First-principles data

When In2GaAs2Sb (P-3m1) is calculated with PBE, the lowest zone-centre optic mode frequency (negative when imaginary) is 48.81 cm^-1.